DFT results

r2SCAN shifted to the HSE06 gap run on Np3ZnRb2O12 in C2/m finished: refractive index at 589 nm in a direction 12° from the a axis = 2.03, nb(589 nm) = 2.08, principal refractive index at 589 nm (axis inclined 43° to c) = 2.10